DFT results

When orthorhombic TlLi₂ [Cmcm] is calculated with the bands' velocities (r2SCAN, with PBEsol's spin-orbit correction), the plasma energy ħω_p calculated with r2SCAN, including any SOC shift is 5.07 eV.
We ran the Bethe-Salpeter equation for an X-ray absorption spectrum (on r2SCAN's bands) on beta-TaON [P2₁/c] and found that its BSE absorption cross-section at the first O K-edge peak is 1.38 Mb.
We ran PBE0 on Ruddlesden–Popper Ti₂Sr₃O₇ and found that its static dielectric constant is 172.5. Experiment gives it a static permittivity of 58 (ceramic, microwave frequency).
When YAl3N4 [Cm] is calculated with r2SCANh, the magnetization M is 0.00 μB per atom.